bixbyite In$_2$O$_3$, $\mathrm{Fe_{In}}$, S6-symmetric In site, charge +1, 4 unpaired electrons, no free-carrier scattering, 1e20 defects/cm³ / HSE06 (partly with r2SCAN force constants) + T-matrix and Boltzmann transport (remark: the same calculation in r2SCAN missed its lab check on dopants that give free carriers; the defect's scattering is probably a little low; leaves out scattering by the defect's spin or reorientation; the change in the bonds probably reaches beyond the atoms calculated) / lattice thermal conductivity κ$_L$ at 200 K: 19.0 W/m-K / lattice thermal conductivity κ$_L$ at 400 K: 8.67 W/m-K / lattice thermal conductivity κ$_L$ at 600 K: 5.93 W/m-K